An O atom (neighbours Ga at 1.90 Å (which has 4 O), Ga at 2.02 Å (5 O), In at 2.04 Å (4 O); 3.97 Å from the defect) at an O vacancy (charge +2; the missing O was bonded to 3 Ga; nearest metals Ga at 2.1 Å, Ga at 2.4 Å, Ga at 2.5 Å, In at 3.2 Å and Ga at 3.3 Å) in In-Ga-O in the amorphous phase (In:Ga at. ratio 1:2) (1 eV smearing, energy calibration from the experimental ZnO peak position) was studied in LAK with a full core hole on r2SCAN geometries (remark: not checked against measurements; a learned potential made the glass), where its O K-edge XANES peak height (absolute cross section, peak 1 of 4) equals 1.13 Mb, its cross section at the 2nd of 4 maxima in the O K-edge NEXAFS equals 0.70 Mb, its O K-edge absorption cross section at the 3rd of 4 peaks equals 0.54 Mb and its cross section at the 4th of 4 maxima in the O K-edge XANES equals 0.41 Mb.

An O atom (neighbours Zn at 2.02 Å (which has 5 O), Zn at 2.06 Å (4 O), In at 2.38 Å (6 O), In at 2.41 Å (6 O), In at 2.42 Å (6 O)) in amorphous In-Zn oxide (In:Zn = 1:2) (defect-free, quenched sample 4, 1 eV broadening, energy scale calibrated to ZnO's measured peak) was studied in LAK with a full core hole on r2SCAN geometries (remark: not checked against measurements; a learned potential made the glass), where its O K-edge XANES peak height (absolute cross section, peak 1 of 2) equals 1.18 Mb and its cross section at the 2nd of 2 maxima in the O K-edge NEXAFS equals 0.72 Mb.

An O atom (neighbours Ga at 1.81 Å (which has 4 O), In at 2.11 Å (6 O), In at 2.15 Å (5 O)) in amorphous indium gallium zinc oxide with an atomic ratio of In:Ga:Zn = 2:3:1 (sample 8, generated by quenching, no defect introduced, smeared by 1 eV, energy axis anchored to the peak position measured for ZnO) was studied in r2SCAN with half a core hole (remark: not checked against measurements; a learned potential made the glass), where its O K-edge XANES peak height (absolute cross section, peak 1 of 3) equals 1.07 Mb, its cross section at the 2nd of 3 maxima in the O K-edge NEXAFS equals 0.85 Mb and its O K-edge absorption cross section at the 3rd of 3 peaks equals 0.73 Mb.

An O atom (neighbours Ga at 1.84 Å (which has 4 O), Zn at 2.03 Å (5 O), Zn at 2.04 Å (5 O), Zn at 2.04 Å (4 O)) in Ga-Zn-O in the amorphous phase (Ga:Zn at. ratio 1:2) (sample 1, generated by quenching, no defect introduced, smeared by 1 eV, energy axis anchored to the peak position measured for ZnO) was studied in r2SCAN with a full core hole (remark: not checked against measurements; a learned potential made the glass), where its O K-edge XANES peak height (absolute cross section, peak 1 of 2) equals 1.04 Mb and its cross section at the 2nd of 2 maxima in the O K-edge NEXAFS equals 0.61 Mb.

An O atom (of a hydroxyl; neighbours Zn at 1.94 Å (which has 4 O), Zn at 2.01 Å (4 O), Zn at 2.10 Å (4 O); H at 0.994 Å; 0.99 Å from the defect) at interstitial H (charge +1; as a hydroxyl; nearest metals Zn at 2.5 Å, Ga at 2.5 Å, Zn at 2.5 Å, Zn at 2.6 Å and Zn at 2.7 Å) in amorphous Ga-Zn oxide (Ga:Zn = 1:5) (1 eV broadening, energy scale calibrated to ZnO's measured peak) was studied in LAK with a full core hole on r2SCAN geometries (remark: not checked against measurements; a learned potential made the glass), where its O K-edge XANES peak height (absolute cross section, peak 1 of 3) equals 0.82 Mb, its cross section at the 2nd of 3 maxima in the O K-edge NEXAFS equals 1.37 Mb and its O K-edge absorption cross section at the 3rd of 3 peaks equals 0.44 Mb.

Within r2SCAN with a full core hole, an O atom (neighbours Ga at 1.82 Å (which has 4 O), Ga at 1.83 Å (4 O), Zn at 2.01 Å (5 O)) in Ga-Zn-O in the amorphous phase (Ga:Zn at. ratio 2:1) (sample 7, generated by quenching, no defect introduced, smeared by 1 eV, energy axis anchored to the peak position measured for ZnO) (remark: not checked against measurements; a learned potential made the glass) is found to have an O K-edge XANES peak height (absolute cross section, peak 1 of 4) of 1.07 Mb, a cross section at the 2nd of 4 maxima in the O K-edge NEXAFS of 0.82 Mb, an O K-edge absorption cross section at the 3rd of 4 peaks of 0.75 Mb and a cross section at the 4th of 4 maxima in the O K-edge XANES of 0.40 Mb.

An O atom (neighbours Ga at 1.82 Å (which has 4 O), Ga at 1.84 Å (4 O), Zn at 1.97 Å (3 O); 2.66 Å from the defect) at an O vacancy (charge 0; the missing O was bonded to 2 Ga and 2 Zn; nearest metals Ga at 1.2 Å, Zn at 1.8 Å, Zn at 1.9 Å, Ga at 2.6 Å and Ga at 2.9 Å) in low-density a-InGaZnO₄ model with ρ = 5.53 g·cm⁻³ (1 eV smearing, energy calibration from the experimental ZnO peak position) was studied in LAK with a full core hole on r2SCAN geometries (remark: not checked against measurements; a learned potential made the glass), where its O K-edge XANES peak height (absolute cross section, peak 1 of 2) equals 0.90 Mb and its cross section at the 2nd of 2 maxima in the O K-edge NEXAFS equals 1.24 Mb.

An O atom (neighbours Ga at 1.78 Å (which has 4 O), Ga at 1.85 Å (5 O), Ga at 2.03 Å (5 O)) in In-Ga-O in the amorphous phase (In:Ga at. ratio 1:5) (sample 3, generated by quenching, no defect introduced, smeared by 1 eV, energy axis anchored to the peak position measured for ZnO) was studied in r2SCAN with a full core hole (remark: not checked against measurements; a learned potential made the glass), where its O K-edge XANES peak height (absolute cross section, peak 1 of 4) equals 1.07 Mb, its cross section at the 2nd of 4 maxima in the O K-edge NEXAFS equals 0.86 Mb, its O K-edge absorption cross section at the 3rd of 4 peaks equals 0.73 Mb and its cross section at the 4th of 4 maxima in the O K-edge XANES equals 0.42 Mb.